Task: estimate the r2SCAN+D3(BJ)-ATM result for the (100) surface of Li4OBr2 in I4/mmm (3.9 Å film).
Answer: surface energy per unit area 0.48 J/m²